DFT results

Compound	Symmetry	Case	Theory	Theoretical electronic band gap [eV]	lab value
orthorhombic Ti$_3$Nb	Cmcm	-	hybrid DFT (HSE06)	0.00	Ti3Nb (phase not stated): band gap 0 eV (a metal, no gap)
tetragonal In$_2$GaAsP$_2$	I$\bar{4}$m2	-	DD-r²SCANH+SOC	1.21	-
trigonal In$_3$AlAs$_4$	P3m1	-	DFT (r2SCAN)	0.55	-
trigonal MgCdZnO$_3$	P3m1	at p = 15 GPa	mBJ	2.22	-